According to MACE-MPA-0 (machine-learned potential), rhombohedral Br3H4NSn (space group R3, No. 146) has a formation energy of -0.78 eV per atom. According to r²SCAN, hexagonal Al3IrTa2 (space group P6_3/mmc, No. 194) has a density of states within about 0.4 eV of the Fermi level of 0.486 states/eV per atom. At the rVV10 level, C2H6Hg2O6Se2 (space group C2/c) (at 6 GPa) shows a volume of 11.0 Å³ per atom. At the PBEsol level, Ba3SrGe2O8 (space group Amm2) (+3% shear strain between [100] and [010]) shows an energy relative to the unstrained cell of 2.276 meV/atom and a shear stress of 1.712 GPa.